compound  case  method  remark  magnitude of the in-plane relative cation–anion displacement in the middle of the slab [Å]  unsigned cation–anion polar displacement along the film normal at mid-thickness [Å]
a free-standing (110) film of 2 cation layers cut from tetragonal (P42/nmc) ZrO2  indexed on a 3.6 × 3.6 × 5.2 Å cell, bare, held to its symmetry  r2SCAN+rVV10  not checked against measurements; keeps its phase only while its symmetry is held  0.143  0.000
a free-standing (100) film of 6 cation layers cut from antipolar orthorhombic (Pbca) Hf0.5Zr0.5O2  indexed on a 10.0 × 5.2 × 5.1 Å cell, Hf and Zr in alternate planes, with 1 × (O replaced by NH) on each face per 27 Å² cell  r2SCAN+rVV10  not checked against measurements  0.070  0.000